DFT results

Compound	Case	Theory	Remark	Result
C substituting for N at the ZrB2(0001)/GaN(0001) interface	0.71×10¹⁴ per cm²	r2SCAN	the reference site may not be converged; an idealized interface; this method failed its lab check on Si and Ge	interfacial segregation energy relative to bulk GaN -0.69 eV
Ir2Si on Si(001), with segregated Y	-	r²SCAN with HSE06 band edges	this method failed its lab check	electron Schottky barrier 0.69 eV; hole Schottky barrier 0.43 eV